Calculated properties

In, (111)-oriented slab, about 9 Å thick, with Sb for the outermost In; PBE (remark: doubtful); density of states at the Fermi energy: 0.392 states/eV per atom
GaAlAs2 (Pmn21), Pb substituting for Al, 1 in 8; PBE; unit-cell parameter a: 4.094 Å; unit-cell edge length b: 7.094 Å; unit-cell parameter c: 6.731 Å; mean distance between the dopant and its 4 nearest neighbours: 2.779 Å; relative change in volume per atom: 2.769 %